DFT results

The (001) surface of Sc3AlN4 in Pmmn (12.3 Å film) was studied in DFT-HSE06, where its calculated band gap equals 1.58 eV.

Within MS2, MgTa<sub>2</sub>Se<sub>4</sub> in Pnnm (remark: doubtful: it includes the strain energy of another functional's geometry) is found to have a formation energy of -0.94 eV/atom.

Within DFT-PBEsol, a (100) thin film of NiSiSe (thickness ~8 Å, Te replacing the outermost Se atoms) is found to have a mean distance to the nearest neighbour of 2.252 Å, a height between the outermost atoms of 7.689 Å and a distance from a replaced site to the nearest atom of the rest of the film of 2.509 Å.

stannite Cu<sub>2</sub>HgSiTe<sub>4</sub> was studied in r2SCANh, where its calculated widest gap near the Fermi level equals 0.862 eV and its calculated gap between filled and empty levels equals 0.862 eV.